First-principles data

Calculations on AuIn5Ni3Sn3 (Cm) with SevenNet-0 (machine-learned potential) yield a formation energy of -0.2 eV per atom.

With rVV10, we obtain for C31H19N3 (Cc) (at 4.5 GPa) a m_h* (harmonic average over directions) of 2.359 mₑ.